Within r2SCAN, the (100) surface of HoCoGa intermetallic (space group Pnma) (Ho-terminated, with Co beneath) is found to have a work function of 2.65 eV.

Within r2SCAN, the (010) surface of BaRh2In5 (space group Immm) (ending in 2 In over BaRh2In) is found to have a work function of 3.68 eV.

Within r2SCAN, the (010) surface of Na4AuTl (space group Fmmm) (ending in half a plane of Na over 2 Au) is found to have a work function of 2.62 eV.

Within r2SCAN, Sc5Ge2Te2 (110) (space group Cmce) (Sc-terminated, with Ge beneath) is found to have a work function of 3.05 eV.

The (10-10) surface of Ba4SrGa5Sn intermetallic (space group P-6m2) (terminated by a half layer of Ba, with Ga beneath) was studied in r2SCAN, where its work function equals 2.10 eV.

Within r2SCAN, L12 TaRh3 (110) (space group Pm-3m) (terminated by a half layer of Rh, with TaRh beneath) is found to have a work function of 4.26 eV.

Within r2SCAN, the (100) surface of MoZn7 intermetallic (space group Fm-3m) (terminated by a half layer of Zn, with MoZn3 beneath) is found to have a work function of 4.33 eV.

beta-tin (100) (Sn-terminated, with Sn beneath) was studied in r2SCAN, where its work function equals 4.18 eV. When the (100) surface of Sn (I41/amd) is measured, the work function is 4.4 eV ((100) face).

Within r2SCAN, the (011) surface of CoNi2 (space group Immm) (ending in Ni over Co) is found to have a work function of 4.78 eV.

Within r2SCAN, the (100) surface of DyRhIn5 intermetallic (space group P4/mmm) (terminated by 3 In, with DyRhIn2 beneath) is found to have a work function of 4.42 eV.

The (001) surface of erbium rhodium silicide (ErRh2Si2) (space group I4/mmm) (Si-terminated, with 2 Rh beneath) was studied in r2SCAN, where its work function equals 4.67 eV.

The (101) surface of ZrVAl intermetallic (space group Imma) (VAl2-terminated, with Zr beneath) was studied in r2SCAN, where its work function equals 4.47 eV.

skutterudite rhodium triarsenide (110) (terminated by a half layer of As, with 2 As beneath) was studied in r2SCAN, where its work function equals 4.82 eV.

Within r2SCAN, the (0001) surface of titanium aluminum carbide (Ti2AlC) (space group R3m) (Ti-terminated, with C beneath) is found to have a work function of 4.68 eV.

Within r2SCAN, Zr2CO (10-11) (space group R3m) (Zr-terminated, with C beneath) is found to have a work function of 3.67 eV.

The (111) surface of ScCu4In intermetallic (space group F-43m) (Sc-terminated, with Cu beneath) was studied in r2SCAN, where its work function equals 3.46 eV.

Within r2SCAN, the (0001) surface of titanium niobium sulfide (TiNb4S8) (space group P63/mmc) (terminated by a half layer of Ti, with 4 S beneath) is found to have a work function of 3.82 eV.

The (210) surface of magnesium titanium rhodium boride (Mg2TiRh5B2) (space group P4/mbm) (terminated by Rh (out of Rh2B2), with Mg, Mg, TiRh3, Mg, Mg, Rh2B2 and Rh beneath) was studied in r2SCAN, where its work function equals 4.08 eV.

The (110) surface of B2 ZrCo (space group Pm-3m) (ending in ZrCo over ZrCo) was studied in r2SCAN, where its work function equals 3.91 eV.

The (011) surface of V6CrMn intermetallic (space group Amm2) (VMn-terminated, with VCr beneath) was studied in r2SCAN, where its work function equals 3.92 eV.

Within r2SCAN, infinite-layer SrCuO2 (001) (terminated by a half layer of CuO2, with Sr beneath) is found to have a work function of 5.87 eV.

Within r²SCAN+rVV10, the (11-1) surface of zirconium telluride (Zr5Te8) (space group C2/m) (terminated by 2 Te, with Zr2Te2 beneath) is found to have a work function of 4.36 eV.

Within r2SCAN, the (11-20) surface of yttrium nickel phosphide (Y6Ni20P13) (space group P-6) (Ni-terminated, with P, 2 Ni, YP (out of YP2), Ni, P (out of YP) and Ni beneath) is found to have a work function of 3.96 eV.

The (112) surface of CeCoIn5 (space group P4/mmm) (ending in 2 In over CeCoIn) was studied in r2SCAN, where its work function equals 3.91 eV.

The (0001) surface of Ti4GeC3 (space group P63/mmc) (ending in Ti over C) was studied in r2SCAN, where its work function equals 4.70 eV.

The (001) surface of Sr2Pt3AuSi4 (space group P-4m2) (ending in Sr over Pt) was studied in r2SCAN, where its work function equals 2.17 eV.

The (010) surface of titanium zinc oxide (Ti3ZnO) (space group Cmcm) (terminated by 2 Ti, with Ti beneath) was studied in r2SCAN, where its work function equals 4.25 eV.

Ti3GeN (001) (space group Cmcm) (Ti-terminated, with N beneath) was studied in r2SCAN, where its work function equals 3.55 eV.

The (010) surface of titanium gallium nitride (Ti3GaN) (space group Cmcm) (terminated by 2 Ti, with Ti beneath) was studied in r2SCAN, where its work function equals 4.03 eV.

The (001) surface of BaRhGe3 (space group I4mm) (ending in half a plane of Ba over Ge) was studied in r2SCAN, where its work function equals 2.14 eV.

Within r2SCAN, Y3Mg3RhCuZn (11-20) (space group P-6) (Mg-terminated, with Y beneath) is found to have a work function of 3.17 eV.

The (110) surface of Nb2O2F3 (space group C2/c) (ending in F over F, Nb and O) was studied in r2SCAN, where its work function equals 4.53 eV.